Computed values

Calculations on Hf2N in R-3m with r²SCAN yield a reflectance at a wavelength of 450 nm of 43 %, a reflectance at a wavelength of 550 nm of 49 %, a reflectance at a wavelength of 633 nm of 54 % and a reflectance at a wavelength of 650 nm of 54 %.

Calculations on KPbInBr$_{6}$ in P$\bar{3}$1c with r2SCAN+rVV10 yield a V$_{zz}$ at the In nucleus of -0.33 ×10²¹ V/m², a (V$_{xx}$ − V$_{yy}$)/V$_{zz}$ at the In site of 0.00, an In NQCC (absolute value) of 6.19 MHz, a highest nuclear quadrupole resonance frequency of indium of 1.03 MHz, a V$_{zz}$ at the Br nucleus of 21.4 ×10²¹ V/m² and a (V$_{xx}$ − V$_{yy}$)/V$_{zz}$ at the Br site of 0.86.

With r²SCAN, we obtain for ordered Hf$_{0.75}$Zr$_{0.25}$Fe in P4/mmm a 11 component of the elastic stiffness tensor in Voigt notation of 276 GPa, a 12 component of the elastic stiffness tensor in Voigt notation of 81.1 GPa, a 13 component of the elastic stiffness tensor in Voigt notation of 72.9 GPa, a 33 component of the elastic stiffness tensor in Voigt notation of 311 GPa, a 44 component of the elastic stiffness tensor in Voigt notation of 60.4 GPa and a 66 component of the elastic stiffness tensor in Voigt notation of 66.3 GPa.

Calculations on Na$_{2}$CrO$_{4}$ in Cmcm with r²SCAN yield a 11 component of the elastic stiffness tensor in Voigt notation of 77.5 GPa, a 12 component of the elastic stiffness tensor in Voigt notation of 12.5 GPa, a 13 component of the elastic stiffness tensor in Voigt notation of 28.4 GPa, a 22 component of the elastic stiffness tensor in Voigt notation of 82.7 GPa, a 23 component of the elastic stiffness tensor in Voigt notation of 34.6 GPa and a 33 component of the elastic stiffness tensor in Voigt notation of 103 GPa.